Simulation summary

r2SCAN on r2SCAN+rVV10 geometries run on α-cristobalite SiO2(101) at a surface chlorine coverage of 4.9 nm⁻², surface O atom (bonded to 2 Si; 2.3 Å below the surface's top heavy atom; one of 8 alike) finished: O Bader charge (ground state) = -1.62 e, q_Bader(O) with the core hole (hole charge included) = -0.90 e
r2SCAN on r2SCAN+rVV10 geometries run on hydroxylated alpha-phase Al2O3 (0001) with 15.3 × 10¹⁴ bridging OH groups per cm², surface O atom (bonded to H and 2 Al; accepting an H bond from O; level with the surface's top heavy atom; one of 21 alike) finished: O Bader charge (ground state) = -1.46 e, q_Bader(O) with the core hole (hole charge included) = -0.89 e, CLS_max − CLS_min for O 1s over like atoms (initial state) = 0.37 eV
r2SCAN meta-GGA run on monoclinic HfO2 (P2_1/c), Cu(Hf) center, charge state -3 finished: Bader charge of one O atom 2.0 Å from the defect center (lower value of the 2 types at that distance) = -1.32 e, O Bader charge averaged over 2 atoms of the type with the higher signed value among 2 types 2.0 Å from the defect center = -1.25 e, QTAIM charge of a single O atom 2.5 Å away from the defect centre = -1.33 e, QTAIM charge of a single O atom 2.8 Å away from the defect centre = -1.24 e, QTAIM charge of a single O atom 2.9 Å away from the defect centre = -1.30 e, QTAIM charge of a single Hf atom 3.0 Å away from the defect centre = 2.63 e